DFT (PBE) predicts that ordered Sn0.2Si0.8C in P3m1, trigonal (remark: doubtful: it includes the strain energy of another functional's geometry) has a formation energy of 0.09 eV per atom.

DFT (PBE) gives palladium germanide (Pd3Ge2) in P-6m2, hexagonal (remark: doubtful: it includes the strain energy of another functional's geometry) a formation energy of -0.22 eV per atom.

DFT (LDA) predicts that niobium bismuth bromide (NbBiBr) in P3m1, trigonal (remark: doubtful: it includes the strain energy of another functional's geometry) has a formation energy of -0.43 eV per atom.

DFT (PBEsol) gives TiZrPbSrO6 in I-4, tetragonal (remark: doubtful: it includes the strain energy of another functional's geometry) a formation energy of -3.08 eV per atom.

DFT (PBEsol) predicts that WSiO4 in F-43m, cubic has a formation energy of -1.84 eV per atom.

DFT (PBEsol) gives calcium silver germanide (Ca2AgGe) in Amm2, orthorhombic a formation energy of -0.45 eV per atom.

DFT (PBE) gives ordered In0.4Ga0.6As in R3m, rhombohedral a formation energy of -0.28 eV per atom.

PET-OMat-S (machine-learned potential) gives platinum palladium silicide (PtPdSi) in P-43m, cubic a formation energy of -0.69 eV per atom.